First-principles data

When a two-dimensional structure of zinc oxide ZnO is calculated with HSE06 hybrid DFT, the E_vac − E_CBM is 2.66 eV.
When a two-dimensional structure of Si₃H (-1% in-plane biaxial strain) is calculated with HSE06 hybrid DFT, the E_vac − E_CBM is 3.42 eV.
We ran DFT (PBEsol) on a two-dimensional structure of SnGeBi₄Te₈ (+3.6% in-plane biaxial strain) and found that its E_vac − E_CBM is 4.81 eV.
When a two-dimensional structure of ordered Sn₀.₇₅Ge₀.₂₅S₂ (+3% uniaxial strain along the shortest lattice vector) is calculated with r2SCAN meta-GGA, the E_vac − E_CBM is 5.62 eV.
We ran r2SCAN meta-GGA on a two-dimensional structure of HfSSe (remark: doubtful) and found that its E_vac − E_CBM is 4.96 eV.
We ran DFT (PBE) on a two-dimensional structure of tungsten oxide WO₂ and found that its E_vac − E_CBM is 4.99 eV.
When a two-dimensional structure of ordered Sb₂Se₁.₅Te₁.₅ (+1.5% in-plane biaxial strain) is calculated with DFT (PBEsol) (remark: doubtful), the E_vac − E_CBM is 4.51 eV.
We ran DFT (PBEsol) on a sheet of Mo2SSe3 (+0.75% biaxial strain in its plane) (remark: doubtful) and found that its E_vac − E_CBM is 4.16 eV.
We ran HSE03 on a two-dimensional structure of ordered W₀.₅Mo₀.₅Se₂ and found that its E_vac − E_CBM is 3.76 eV.
We ran DFT (PBE) on a two-dimensional structure of NiMnP₂S₆ (+2% uniaxial strain along the shortest lattice vector) and found that its E_vac − E_CBM is 5.17 eV.
We ran PW91 on a two-dimensional structure of tin sulfide SnS₂ (+1.5% in-plane biaxial strain) and found that its E_vac − E_CBM is 5.40 eV.
When a two-dimensional structure of tungsten sulfide WS₂ is calculated with HSE06@PBE, the E_vac − E_CBM is 3.40 eV.
When a two-dimensional structure of thallium sulfide Tl₂S is calculated with DFT-LDA, the E_vac − E_CBM is 3.69 eV.
We ran DFT (PBEsol) on a sheet of In2ClBr (+3% biaxial strain in its plane) (remark: doubtful) and found that its E_vac − E_CBM is 2.83 eV.
We ran DFT (PBEsol) on a sheet of MgCdCl4 (-1% uniaxial strain in its plane, at right angles to a shortest lattice vector) and found that its E_vac − E_CBM is 3.57 eV.
When a two-dimensional structure of gallium telluride GaTe is calculated with r2SCAN+D3(BJ), the E_vac − E_CBM is 3.67 eV.